Within r²SCAN, Mg2La4Ca (space group R-3m, no. 166) is found to have a shear modulus of 14.3 GPa, a Young's modulus of 36.7 GPa, a Poisson ratio of 0.28, a density of 4.40 g/cm³, a hydrostatic bulk modulus of 27.9 GPa and a universal anisotropy index of 1.9.